First-principles data

According to r²SCAN, Ta4NbMo (P4/mmm) has a density of states within about 0.4 eV of the Fermi level of 1.106 states/eV per atom.

According to DD-RSH-CAM, neutral V_Sb (site 2 of 6) in Al2GaInSb4 (Amm2) (calculated in a cell of 32 atoms) has a net spin moment of the cell of 1 μB and a largest spin moment on one atom of 0.062 μB.

At the r²SCAN+D3(BJ) level, Pd4CaP2(001) (P42/mnm) (5.5 Å thin film) shows a surface energy of 1.63 J/m².

At the PET-MAD-S 1.6+D3(BJ) (machine-learned potential) level, In2AlGa3N6 (Pm) shows a volume of 12.4 Å³ per atom.

According to DFT-LDA, the (100) surface of Ca2Al3 (Fdd2) (5.1 Å film) has a work function of 2.94 eV.

At the r²SCAN+D3(BJ)-ATM level, ordered Sr0.5Ca1.5Ge(110) (Pmc21) (8.5 Å thin film) shows a computed band gap of 0.33 eV.

According to AM05, neutral Mg_Ni in InNi2Mg (P4/mmm) (calculated in a cell of 32 atoms) has a density of states within about 0.4 eV of the Fermi level of 0.518 states/eV per atom.

According to r²SCAN+D3(BJ)-ATM, neutral V_Sn (10-fold site) in Sn4Ti6Zr (R-3m) (calculated in a cell of 33 atoms) has a density of states within about 0.4 eV of the Fermi level of 1.007 states/eV per atom.

According to GGA-PBEsol, neutral Li_i in wurtzite AlAs (P63mc) (calculated in a cell of 48 atoms) has a computed widest gap near the Fermi level of 1.620 eV and a computed gap between filled and empty levels of 0.000 eV. In experiments on undoped AlAs (F-43m), the band gap is 2.16 eV (298 K).

At the HSE level, Fe_Ir in IrCaSr2 (Pnma) (1 out of 8) (remark: doubtful: the cell isn't fully relaxed) shows a density of states within about 0.4 eV of the Fermi level of 0.492 states/eV per atom, a spin polarisation near the Fermi level of -0.49 %, a net spin moment of the cell of 2.889 μB and a largest spin moment on one atom of 3.191 μB.

At the HSE level, neutral C_i in Cu5Ru (C2/m) (Ru-rich environment, 30 atoms per supercell) (remark: doubtful: it includes the strain energy of another functional's geometry) shows a defect formation energy of 1.36 eV.

According to GGA-PBEsol, VNb2Ta3C6 (C2/m) has an energy of formation of -0.62 eV per atom.

According to rev-vdW-DF2, ordered PdSe0.75S1.25 (P3m1) (remark: doubtful: it includes the strain energy of another functional's geometry) has an energy of mixing from PdSe2 and PdS2 in the P-3m1 structure of 5.288 meV/atom.

At the r²SCAN level, Fe_Al (site 4 of 4) in Al4In2N3P3 (P3m1) (1 out of 12) shows a lattice constant a of 3.615 Å, a lattice constant c of 17.87 Å, a mean distance from the doped site to its 4 nearest neighbours of 2.279 Å and a change in volume per atom of -0.452 %.

According to DFT-LDA, AlMo(110) (Fd-3m) (8.7 Å thin film) has a density of states within about 0.2 eV of the Fermi level of 0.648 states/eV per atom.

According to HISS, ThSi2 (P6/mmm) has a computed band gap of 0.00 eV. When ThSi2 (P6/mmm) is measured, the band gap is 0 eV (β, a metal, no gap).